First-principles data

Q: What does r2SCAN+rVV10 give for ScAs3S6 (P21/m, no. 11)?
A: The bulk/shear modulus ratio is 1.82, the longitudinal sound velocity is 3.74 km/s, the transverse acoustic velocity is 2.11 km/s, the Debye-averaged speed of sound is 2.34 km/s, the Debye temperature is 251 K and the minimal lattice thermal conductivity (k_min) is 0.57 W/mK.

Task: estimate the DFT (r2SCAN) result for In3Ca4Ge4 (C2/m, no. 12) (remark: metallic, and in good metals electrons carry most of the heat).
Answer: bulk/shear modulus ratio 1.77, longitudinal sound velocity 4.20 km/s, transverse acoustic velocity 2.38 km/s, Debye-averaged speed of sound 2.65 km/s, Debye temperature 272 K and minimal lattice thermal conductivity (k_min) 0.59 W/mK

Task: estimate the DFT (r2SCAN) result for Ba8ZnSn2 (C2/m) (remark: metallic, and in good metals electrons carry most of the heat).
Answer: bulk/shear modulus ratio 1.60, longitudinal sound velocity 2.46 km/s, transverse acoustic velocity 1.43 km/s, Debye-averaged speed of sound 1.59 km/s, Debye temperature 132 K and minimal lattice thermal conductivity (k_min) 0.23 W/mK

Q: What does DFT (r2SCAN) give for ZnPd3Y4 (Pmm2, no. 25) (remark: metallic, and in good metals electrons carry most of the heat)?
A: The bulk/shear modulus ratio is 3.32, the longitudinal sound velocity is 4.09 km/s, the transverse acoustic velocity is 1.90 km/s, the Debye-averaged speed of sound is 2.14 km/s, the Debye temperature is 225 K and the minimal lattice thermal conductivity (k_min) is 0.55 W/mK.